orthorhombic Au₈AlGe₂ (gold aluminum germanide) in Immm | r2SCAN | mean Bader charge (Au): -0.37 e | mean Bader charge (Al): 1.97 e | mean Bader charge (Ge): 0.50 e
monoclinic KTc₂O₂F₉ in P2/c | r2SCAN+rVV10 | mean Bader charge (K): 0.93 e | mean Bader charge (Tc): 2.79 e | mean Bader charge (O): -0.54 e | mean Bader charge (F): -0.60 e
C28H26Cl6N4Pt in P-1 | r2SCAN+rVV10 | mean Bader charge (N): -1.33 e | mean Bader charge (H): 0.12 e | mean Bader charge (Pt): 1.09 e | mean Bader charge (C): 0.14 e | mean Bader charge (Cl): -0.46 e
cubic Sr-Mg-Al compound Sr₂MgAl in Fm3̄m | r2SCAN | mean Bader charge (Sr): 1.20 e | mean Bader charge (Mg): -0.54 e | mean Bader charge (Al): -1.86 e